α-germanium, C$_{\mathrm{Ge}}$-N$_{\mathrm{Ge}}$, at the measured lattice, charge -3, atom: Ge with 1 N at 1.87 Å and 3 Ge at 2.44 to 2.45 Å, 1.9 Å from the defect by DFT-r2SCAN → ground-state Bader charge of Ge 0.46 e, change in Ge Bader charge relative to the perfect crystal 0.46 e
(101) surface of α-cristobalite SiO$_2$ with a single-silanol density of 4.9 nm⁻², Ge atom (in GeH2; bonded to 2 H, and to O and Si of the surface) of reacted GeH2 (turned into GeH3O (with OH from the slab, on Si)), at a coverage of 0.61/nm² by r²SCAN on r²SCAN+rVV10 geometries (remark: other products may be lower) → ground-state Bader charge of Ge 1.09 e, Bader charge on Ge in the core-hole state, including the charge of the hole 0.92 e, adsorbate Bader electron gain in the core-hole state (overstates charge transfer) 0.77
alpha-quartz GeO2 (space group P3121), vacancy of Ge, charge -2, atom: Ge with 5 O at 1.80 to 1.91 Å and 1 Ge at 2.70 Å, 1.9 Å from the defect by DFT-r2SCAN → ground-state Bader charge of Ge 2.50 e, change in Ge Bader charge relative to the perfect crystal -0.02 e
indium phosphide (InP) (space group F$\bar{4}$3m), germanium on a phosphorus site at an antiphase domain boundary lying on (110), after a lateral shift from the ideal structure, charge state -1 by DFT-r2SCAN → germanium Bader net charge at the nearest site to the fault plane -0.23 e, shortest interatomic distance from Ge at the site adjacent to the fault plane (closest site) 2.347 Å, germanium Bader net charge away from the fault (bulk-like site) -0.58 e, shortest interatomic distance to Ge at a site far from the fault 2.559 Å
nickel monoaluminide (NiAl) (space group Pm$\bar{3}$m), germanium on a nickel site at an antiphase domain boundary lying on (112), 1/2[11$\bar{1}$] translation across the fault plane by DFT-r2SCAN → germanium Bader net charge at the nearest site to the fault plane -1.17 e, shortest interatomic distance from Ge at the site adjacent to the fault plane (closest site) 2.365 Å, germanium Bader net charge away from the fault (bulk-like site) -1.65 e, shortest interatomic distance to Ge at a site far from the fault 2.574 Å, relaxation volume Ω$_{rel}$ in the bulk-like region distant from the fault 7.3 Å3
boron nitride (BN) (space group F$\bar{4}$3m), substitutional Ge solute on the B site at a coherent (111) twin boundary, rotational twin, charge state +1 by DFT-r2SCAN → germanium Bader net charge at the nearest site to the fault plane 2.19 e, shortest interatomic distance from Ge at the site adjacent to the fault plane (closest site) 1.759 Å, germanium Bader net charge away from the fault (bulk-like site) 2.20 e, shortest interatomic distance to Ge at a site far from the fault 1.756 Å
zinc-blende SiGe (space group F-43m), interstitial Ge, an ordered alloy, charge 0, atom: Ge with 3 Ge at 2.43 to 2.63 Å and 4 Si at 2.49 to 2.92 Å, part of the defect by DFT-r2SCAN (remark: metastable, as the same atoms form a lower defect; leaves out electrons in basins with no nucleus) → ground-state Bader charge of Ge -0.04 e, change in Ge Bader charge relative to the perfect crystal 0.31 e
wurtzite gallium nitride (space group P6$_3$mc), Ge$_{\mathrm{Ga}}$-V$_{\mathrm{N}}$, charge 0, atom: Ge with 3 N at 1.98 Å, part of the defect by DFT-r2SCAN (remark: the vacancy's electrons may be shared out unevenly) → ground-state Bader charge of Ge 1.01 e
GaSb (space group F-43m), Ge on Ga's site at the intrinsic stacking fault on (111), charge +1 by DFT-r2SCAN → germanium Bader net charge at the nearest site to the fault plane 0.02 e, shortest interatomic distance from Ge at the site adjacent to the fault plane (closest site) 2.676 Å, germanium Bader net charge away from the fault (bulk-like site) 0.02 e, shortest interatomic distance to Ge at a site far from the fault 2.677 Å
aluminum antimonide (AlSb) (space group F$\bar{4}$3m), substitutional Ge on the Sb site at the (111) intrinsic stacking fault, in the q = -1 charge state by r²SCAN (VASP) → germanium Bader net charge at the nearest site to the fault plane -2.1 e, distance from Ge on the site closest to the fault plane to its nearest Al neighbor 2.476 Å, distance of the Ge atom from its nominal position when occupying the site nearest the fault plane 0.00 Å, germanium Bader net charge away from the fault (bulk-like site) -2.1 e, distance from Ge to its nearest Al neighbor in the bulk-like region far from the fault 2.473 Å, distance of the Ge atom from its ideal site in the bulk-like region far from the fault 0.00 Å
Co (space group P63/mmc), cleavage through a sheet of Ge on Co sites in the (0001) plane, 4.78 Ge per nm² or 1 per 4 primitive cells of the plane, neutral cell, cut between atomic planes 1.98 Å apart, with Ge in the crystal before cleaving by DFT-PBEsol → partial charge on germanium from Bader analysis 0.13 e, minimum Ge-Co distance 2.457 Å, magnetic moment on the Ge atom 0.08 Bohr magnetons, elongation along the sheet normal 0.07 Å
beta-silicon nitride, Ge$_{\mathrm{Si}}$-V$_{\mathrm{N}}$, charge -3, on the N site with 3 Si at 1.73 to 1.74 Å, atom: Ge with 2 N at 2.23 to 2.24 Å and 2 Si at 2.36 Å, part of the defect by DFT-r2SCAN → ground-state Bader charge of Ge 0.53 e
interstitial Ge in a-SiN:H with 20 at.% H, charge state +4, averaged over the lowest-energy site in each cell by DFT-r2SCAN (remark: the glass is a bond-switching model; the guest binds to a flaw of the glass in some cells) → Bader partial charge of germanium 1.60 e, total magnetisation 0 Bohr magnetons
an extra Ge atom in fluorosilicate glass (SiOF) with 7% F, charge +1, mean over cells by DFT-r2SCAN (remark: the glass is a bond-switching model) → Q$_{Bader}$(Ge) at the saddle point of the migration path 0.82 e, saddle-point net spin moment for migration 1 Bohr magnetons, nearest-neighbor distance of Ge at the transition state of migration 2.22 Å, strain energy of the glass at the transition state of migration 0.69 eV
TiAl3 (space group I4/mmm), Ge migration by the vacancy mechanism, on Al's site, paired with a vacancy of Al by DFT-r2SCAN → Bader charge of Ge in the lowest-energy configuration -1.66 e, magnetic moment of Ge in the lowest-energy state 0.0 Bohr magnetons, relaxation volume Ω$_{rel}$ of the lowest-energy state -3.9 Å3, shortest Ge–Al interatomic distance in the most stable configuration 2.68 Å, shortest Ge–Ti interatomic distance in the most stable configuration 2.81 Å
tungsten (W) (space group Im$\bar{3}$m), Ge_W at the unstable stacking fault along the 1/2[1$\bar{1}$1] slip path on (110) by DFT-r2SCAN → germanium Bader net charge at the nearest site to the fault plane -0.48 e, shortest interatomic distance from Ge at the site adjacent to the fault plane (closest site) 2.718 Å, germanium Bader net charge away from the fault (bulk-like site) -0.43 e, shortest interatomic distance to Ge at a site far from the fault 2.765 Å, relaxation volume Ω$_{rel}$ in the bulk-like region distant from the fault -1.5 Å3
gallium arsenide (GaAs) (space group F$\bar{4}$3m), substitutional Ge solute on the As site at a coherent (111) twin boundary, rotational twin, charge state -1 by r²SCAN (VASP) → germanium Bader net charge at the nearest site to the fault plane -0.4 e, distance from Ge on the site closest to the fault plane to its nearest Ga neighbor 2.397 Å, distance of the Ge atom from its nominal position when occupying the site nearest the fault plane 0.00 Å, germanium Bader net charge away from the fault (bulk-like site) -0.4 e, distance from Ge to its nearest Ga neighbor in the bulk-like region far from the fault 2.396 Å, distance of the Ge atom from its ideal site in the bulk-like region far from the fault 0.00 Å
gaseous germanium dichloride (GeCl2), Ge atom (bonded to 2 Cl), molecule in isolation by r²SCAN on r²SCAN+rVV10 geometries → ground-state Bader charge of Ge 1.09 e, Bader charge on Ge in the core-hole state, including the charge of the hole 1.45 e
an extra Ge atom in amorphous Al2O3, charge +2, mean over cells by DFT-r2SCAN (remark: a learned potential made the glass; a saddle is unconfirmed) → Q$_{Bader}$(Ge) at the saddle point of the migration path 1.27 e, saddle-point net spin moment for migration 0 Bohr magnetons, nearest-neighbor distance of Ge at the transition state of migration 1.84 Å, strain energy of the glass at the transition state of migration 6.82 eV